Simulation summary

According to r2SCAN meta-GGA, an O atom (bonded to 2 In and 1 Ga; to 3 In and 1 Ga without the defect; 3.08 Å from the defect) at an O vacancy (charge +2; the missing O was bonded to 3 In and 1 Zn; nearest metals In at 2.1 Å, Zn at 2.2 Å, In at 2.4 Å, In at 2.9 Å and Ga at 3.0 Å) in a-InGaZnO4 (remark: such values missed their lab check; a learned potential made the glass) has an electric quadrupole coupling constant C_Q of the O-17 nucleus of 3.96 MHz and an electric field gradient asymmetry parameter of 0.65.